First-principles data

formula, case, functional, remark, result
gas-phase reaction SiEt(OMe)3 → SiEt(OMe)2 + OMe, -, PBE0-D3(BJ), not checked against measurements, bond dissociation enthalpy at 298 K 477.6 kJ/mol; entropy change of the reaction at 298 K and 1 bar 179 J/(mol K)
amorphous Ga2O3, "O atom (bonded to 3 Ga at 1.91 to 1.93 Å), defect-free, quenched sample 4", r2SCAN with semicore states, such values missed their lab check; a learned potential made the glass, ¹⁷O NMR quadrupolar coupling parameter C_Q 3.63 MHz